Simulation summary

Q: What does r²SCAN give for KAg₂IrF₈ (P2/m)?
A: The formation energy per atom is -1.76 eV/atom.

Q: What does r²SCAN give for Ca₂Ir₂InAl₃ (Cm)?
A: The atomic volume is 20.6 A^3/atom.